Calculated properties

Formula; System; Functional; Remark; O 1s binding energy shift in the initial-state approximation, relative to the O mean in the pristine film [eV]; ΔE_B(O 1s, initial state) with respect to the same site in the defect-free cell [eV]
amorphous InGaZnO4; "O atom (bonded to 2 In and 1 Ga; 3.08 Å from the defect) at interstitial H (charge +1; as a hydroxyl; nearest metals Zn at 2.5 Å, In at 2.6 Å, Ga at 3.0 Å, In at 3.0 Å and In at 3.2 Å)"; r²SCAN; "not checked against measurements; a learned potential made the glass; includes a lasting rearrangement of the glass; without the cell's charged background, about 0.2 eV higher per unit of positive charge; with the core hole its sign may differ"; -0.15; 0.00